Calculated properties

When a Zn atom (bonded to 5 O; 2.97 Å from the defect) at interstitial H (charge -1; as a hydroxyl; nearest metals Ga at 2.6 Å, In at 2.7 Å, In at 2.7 Å, In at 2.9 Å and Zn at 3.0 Å) in low-density amorphous InGaZnO4 (5.24 g/cm³) is calculated with LAK on r2SCAN geometries (remark: such values missed their lab check; a learned potential made the glass; metals trap two of the electrons, and in HSE06 such forms are almost never as stable as charge +1; includes a lasting rearrangement of the glass), the ⁶⁷Zn NMR quadrupolar coupling parameter C_Q is 9.9 MHz.